Calculated properties

Q: What does DD-PBE0 on HSE06 geometries give for a Rh dopant on a Ga site in beta-gallium oxide (charge +2, spin 1, on the Ga site with 6 O at a mean 2.00 Å, about Cs symmetry, nucleus: Rh with 6 O at 1.91 to 2.01 Å, part of the defect and with the most spin) (remark: transition-metal guests' couplings missed their lab check; the orbital term is left out, and may be large)?
A: The isotropic ¹⁰³Rh hyperfine coupling a is 37.7 MHz and the axial ¹⁰³Rh hyperfine coupling b (A∥ = a + 2b) is -10.2 MHz.

Task: estimate the HSE06 result for a Rh interstitial in gallium nitride (charge 0, spin 1/2, about C1 symmetry, nucleus: Rh with 3 N at 1.92 to 2.29 Å and 5 Ga at 2.21 to 2.62 Å, part of the defect and with the most spin) (remark: transition-metal guests' couplings missed their lab check; the orbital term is left out, and may be large).
Answer: isotropic ¹⁰³Rh hyperfine coupling a 38.9 MHz and axial ¹⁰³Rh hyperfine coupling b (A∥ = a + 2b) 19.8 MHz

Task: estimate the DD-PBE0 on HSE06 geometries result for Rh on Zn's site in wurtzite ZnO [P63mc] (charge +2, spin 1/2, about Cs symmetry, nucleus: Rh with 5 O at 1.89 to 2.05 Å, part of the defect and with the most spin) (remark: transition-metal guests' couplings missed their lab check; the orbital term is left out, and may be large).
Answer: isotropic ¹⁰³Rh hyperfine coupling a 48.6 MHz and axial ¹⁰³Rh hyperfine coupling b (A∥ = a + 2b) 24.3 MHz